Computed values

1. L12 Pt3Ag [Pm-3m], (001) top surface, current along [100], single crystal with fully diffuse surfaces: r2SCAN + a Boltzmann size-effect model (remark: not checked against measurements; its bulk resistivity comes from a calculation that missed its lab check) thin-film resistivity at 295 K and 5 nm thickness 15.8 μΩ·cm, thin-film resistivity at 295 K and 10 nm thickness 12.9 μΩ·cm, thin-film resistivity at 295 K and 20 nm thickness 11.1 μΩ·cm
2. glassy InGaZnO₄, In atom (bonded to 6 O; 2.59 Å from the defect) at interstitial H (charge +1; as a hydroxyl; nearest metals Ga at 2.3 Å, In at 2.6 Å, Ga at 2.6 Å, Zn at 2.7 Å and Ga at 2.9 Å): r²SCAN (remark: such values missed their lab check, which had only other elements; a learned potential made the glass) QCC C_Q for In-115 173 MHz, electric field gradient asymmetry parameter 0.45
3. Ge [Fd-3m], Al on Ge's site at the coherent twin boundary on (111), charge 0, with its carrier, as in a heavily doped crystal, relative to its site in the bulk: HSE06 on r2SCAN geometries (VASP) (remark: not checked against measurements; the cell has little or no gap) site energy at 1.2 Å from the fault center (hexagonal stacking) -0.012 eV, E_site at d = 2.1 Å from the fault center (cubic layer) -0.010 eV
4. bixbyite In2O3 [Ia-3], Ir on In's site, on the 8a site with 6 O neighbours at a mean 2.18 Å: r²SCAN Q_Bader(Ir), q = +3 2.24 e, Q_Bader(Ir), q = +2 2.06 e, Q_Bader(Ir), q = +1 1.80 e, Q_Bader(Ir), q = 0 1.46 e
5. α-cristobalite SiO₂(101) surface with a single-silanol density of 4.9 nm⁻², reaction O-SiMe2(NMe2)* + NH2 → O-SiMe2(NMeCH2)* + NH3 (hydrogen abstraction by a radical; following O-H* + SiMe2(NMe2)2 → O-SiMe2(NMe2)* + HNMe2; the grafted Si is bonded to one O of the surface), 1.63 nm² slab cell: ωB97M-V//r2SCAN+rVV10 (remark: not checked against measurements) adsorption energy before reaction (negative if bound) -0.08 eV, energy of reaction between isolated reactants and isolated products -0.63 eV, energy of reaction from isolated reactants to adsorbed products, before any product desorbs -0.78 eV, desorption energy of the gaseous product 0.15 eV
6. nitrogen-doped phosphorene, nitrogen on the phosphorus site, free-standing monolayer: rev-vdW-DF2 (remark: not checked against measurements) formation energy when neutral (from N2 gas and black P) 0.60 eV, formation energy when neutral (with P from the monolayer itself and the rest from the elements) 0.70 eV
7. wurtzite Al0.67Sc0.33N with B on 8.33% of the cation sites, stress-free, one quasi-random Al28Sc16B4N48 cell, lowest unconstrained path found for polarization reversal in 48 formula units: HSE06 on r2SCAN+rVV10 geometries theoretical energy band gap (at the transition state) 3.7 eV
8. C₆H₆ adsorbate layer on the mixed Mo–N termination of β-Mo₂N(001), simulation cell of 1.08 nm² in the surface plane: r2SCAN+rVV10//rev-vdW-DF2 (remark: not checked against measurements; at best metastable in rev-vdW-DF2; a forced packing, past saturation) average E_ads at 3.7 adsorbates/nm², negative for exothermic adsorption -0.87 eV
9. gas-phase dissociation GaMe2(OtBu) → GaMe2 + OtBu: PBE0-D3(BJ)//ωB97X-D3(BJ) (remark: not checked against measurements) BDE at 0 K 3.93 eV
10. HfO₂, tetragonal, S.G. P42/nmc, cation sites 6.25% Al and 6.25% Ta, epitaxial constraint: polar phase (001), biaxial strain 0%, orientation of lowest energy for this phase, 1 SQS, Hf₂₈Al₂Ta₂O₆₄: r2SCAN+rVV10 (remark: the tetragonal cell is distorted, and is tetragonal only on average) average Bader charge per Al atom 2.59 e, average Bader charge per Hf atom 2.73 e, average Bader charge per Ta atom 3.04 e, average Bader charge per O atom -1.37 e
11. N on O's site in amorphous In-Ga oxide (In:Ga = 1:2), at an O site originally bonded to Ga at 1.82 Å, In at 2.10 Å, In at 2.21 Å: HISS (remark: a learned potential made the glass; not checked against measurements, and a related check on crystals missed; a single hole may be bound too weakly; one site in one model) donor ionization energy (+/0) 2.09 eV, (0/-) level's depth below the conduction band minimum 1.08 eV, (+/0) level relative to the valence band maximum 1.69 eV, acceptor ionization energy (0/-) 2.70 eV
12. AlN(0001) with 75% of the surface Al atoms bearing NH₂ and 25% bearing NH₃, reaction N-H* + Ru(dmpd)2 → N-Ru(dmpd)* + Hdmpd (Ru(dmpd)2 = bis(2,4-dimethylpentadienyl)ruthenium), lateral cell area: 1.00 nm²: r2SCAN+rVV10 (remark: not checked against measurements; the polar slab has an unscreened field) adsorbed-product state energy with respect to the isolated reactants 1.58 eV, ΔE, separated reactants → separated products 3.11 eV, reaction energy between isolated reactants and isolated products, surface annealed -0.02 eV, desorption energy of the gaseous by-product 1.53 eV
13. rhombohedral aluminium oxide [R-3c, No. 167], (11-20) slab, α-Al2O3 structure type, 16.6 Å slab model, geometry optimized in a (1×1) surface unit cell, cleavage plane between atomic layers separated by 0.54 Å, O-terminated top and bottom, uppermost O site: r²SCAN z − z_bulk (z along the outward surface normal) 0.00 Å, in-plane shift Δr∥ from the bulk lattice site 0.00 Å, QTAIM atomic charge -1.62 e, closest O-Al contact 1.725 Å
14. the gas-phase dissociative electron attachment e⁻ + WF3Cl3 → WF2Cl3⁻ + F: r2SCAN-D4//ωB97X-D3(BJ) (remark: not checked against measurements) minimum energy thermochemically required for the reaction at 0 K 1.72 eV
15. interstitial O in amorphous Ga-Zn-O with an Ga/Zn atomic ratio of 1/1, at a site where it rests at charge 0 as a peroxide ion, with O bonded to Zn at 2.02 Å, Ga at 2.04 Å, Zn at 2.25 Å, and O bonded to Zn at 1.99 Å, Zn at 2.02 Å: HISS (remark: a learned potential made the glass; not checked against measurements, and a related check on crystals missed; a single hole may be bound too weakly; one site in one model) (0/-) level's depth below the conduction band minimum 1.27 eV, (-/2-) level's depth below the conduction band minimum 2.50 eV, acceptor ionization energy (0/-) 2.82 eV, (-/2-) level relative to the valence band maximum 1.60 eV
16. Ru(0001) with 1.0×10¹⁴ cm⁻² F adsorbed on the terrace, etch step *RuOF + *F → RuOF2(g) (the Ru is an adatom, and takes F from the terrace), lateral cell area of 1.01 nm²: transition-state theory on RPBE//r2SCAN+rVV10 (remark: not checked against measurements; its electronic state is in doubt; the products lie above the transition state) log10(k/s⁻¹) for barrier crossing at 25 °C 4.3, log10(k/s⁻¹) for barrier crossing at 250 °C 7.8, log10(k/s⁻¹) for barrier crossing at 600 °C 9.7
17. an adlayer of atomic Ti on Al-terminated γ-TiAl(110), 1.37 nm² cell: rev-vdW-DF2 (remark: not checked against measurements; the surface itself rearranges) E_f per adsorbate at 18.3 nm⁻² (average, referenced to bulk Ti) 0.13 eV
18. c-[CCH₂CH₂CHCHCH₂CH₂CH]* + O* → c-[CCH₂CH₂CCHCH₂CH₂CH]* + OH* on Ir(211): harmonic transition-state theory on r2SCAN+rVV10//rev-vdW-DF2 (remark: the same calculation in rev-vdW-DF2 missed its lab check on barriers) log10(kf/s⁻¹) at 200 °C, per site at unit coverages -5.2, log10(kf/s⁻¹) at 300 °C, per site at unit coverages -2.0, log10(kf/s⁻¹) at 400 °C, per site at unit coverages 0.3, lg(k_rev/s⁻¹) at 300 °C, site-normalised, unit coverages -2.1
19. the aqueous cleavage of the Si-Br bond of Si(SiH3)3-Br (a cluster model of silicon after a halogen's etch) by acid hydrolysis with H3O⁺, 3 further explicit waters, etchant at 1 mol/L, associative path: ωB97M-V/C-PCM//B3LYP-D4 (remark: this method missed its lab check; probably too high, as the hydronium must stay beside the bond) Gibbs free energy change for forming the intermediate adduct from the separated reactants at 25 °C 72.8 kJ mol⁻¹, ΔG of the product complex vs. separated reactants (25 °C) 79.9 kJ mol⁻¹
20. atomic O adsorbed on N-terminated ε-TaN(10-11): rev-vdW-DF2 smallest bond length between O of the adsorbate and Ta of the surface 1.92 Å
21. gaseous BMe3(NCMe)⁻, doublet, anion of: (acetonitrile)trimethylboron: ωB97X-D3(BJ) zero point energy (ZPE) 4.345 eV
22. glassy Ga₂O₃, Ga atom (bonded to 4 O; 3.64 Å from the defect) at interstitial H (charge -1; as a hydroxyl; nearest metals Ga at 2.6 Å, Ga at 2.6 Å, Ga at 2.8 Å, Ga at 2.9 Å and Ga at 3.1 Å): r²SCAN (remark: such values missed their lab check; a learned potential made the glass; metals trap two of the electrons, and in HSE06 such forms are almost never as stable as charge +1; includes a lasting rearrangement of the glass) C_Q(⁷¹Ga) -20.5 MHz, electric field gradient asymmetry parameter 0.46
23. the reaction SiBr2Cl2* → SiBr2Cl* + Cl* on Si-terminated NbSi2(10-12): optB88-vdW//rev-vdW-DF2 (remark: the same calculation in rev-vdW-DF2 missed its lab check; a lower path, on which other bonds change too, may exist) transition-state energy relative to the adsorbed reactant 0.42 eV, transition-state energy referenced to the vapor-phase reactant -0.16 eV
24. amorphous Ta₂O₅ with 4.7 OH per 100 Å² of surface, reaction [C2H5O]* + MoCl5 → Cl* + [C2H5O]MoCl4 at a full inhibitor layer of ethanol (bound by EtOH + OH* → C2H5O* + H2O; 4.7 per nm²), lateral cell area: 1.27 nm²: rev-vdW-DF2//r2SCAN+rVV10 (remark: not checked against measurements; a higher saddle may lie on the way; from a constrained structure, not a true saddle; one patch of a glass that a learned potential made; the products lie above the transition state; the slab has a lower form; the top may be a constrained point on the way into the layer) apparent barrier (transition state vs. separated reactants) -0.29 eV
25. dissociation of adsorbed CH₂CCH₂ into adsorbed CH₂CCH and H on Cu(111): optB88-vdW//rev-vdW-DF2 (remark: the same calculation in rev-vdW-DF2 missed its lab check) transition-state energy relative to the adsorbed reactant 1.19 eV, transition-state energy referenced to the vapor-phase reactant 0.61 eV
26. pair of neutral Ne and S atoms in vacuum, lowest electronic state found, positive when S carries the partial positive charge: scalar-relativistic r2SCAN dipole moment at a separation of 2.4 Å -0.44 D, dipole moment at a separation of 2.6 Å -0.26 D, dipole moment at a separation of 2.8 Å -0.15 D
27. CaRhIn [Pnma], r2SCAN structure, axes b < a < c: r²SCAN G/A (ballistic) across (111) 0.528 ×10¹⁵ S/m²
28. the gas-phase dissociative ionization e⁻ + Rh(MeCp)2 → Rh(MeCp) + MeCp⁺ + 2 e⁻: PBE0-D3(BJ)//ωB97X-D3(BJ) (remark: not checked against measurements; a ground state's spin is unsure) minimum energy thermochemically required for the reaction at 0 K 11.64 eV
29. RhCl(CO) + HI → RhHClI(CO) (gas phase, oxidative addition): PBE0-D3(BJ)//ωB97X-D3(BJ) (remark: the same calculation in ωB97M-V missed its lab check on activation energies; part of the path wasn't followed, so the barrier may be higher) transition-state enthalpy at 298 K (relative to the separated reactants, triplet path) -22.8 kJ/mol
30. pair of neutral Fe and Ge atoms in vacuum, lowest-energy electronic solution found, head-on encounter, energy as ECM: scalar-relativistic Hartree-Fock (remark: not checked against measurements) turning-point distance for a collision energy of 1000 eV 0.542 Å, turning-point distance for a collision energy of 3000 eV 0.3839 Å
31. lone manganese adatom on monolayer WSe₂: HSE06//r2SCAN+rVV10 (remark: the same calculation in r2SCAN+rVV10 missed its lab check on barriers) minimum activation energy for surface diffusion by hopping 0.008 eV
32. zinc-blende indium(III) phosphide, O at the P position (O_{P}), defects of charge -1 at 1×10²⁰ cm⁻³, 300 K, single-mode relaxation time approximation, no scattering by free electrons or holes: HSE06 (partly with r2SCAN force constants) + T-matrix and Boltzmann transport (remark: the same calculation in r2SCAN missed its lab check on dopants that give free carriers; the defect's scattering is probably a little low; from a small supercell, whose images affect the defect strongly) 50% accumulation frequency of the lattice thermal conductivity 1.2 THz, phonon mean free path (MFP) at which cumulative κ reaches 50% of the total 380 nm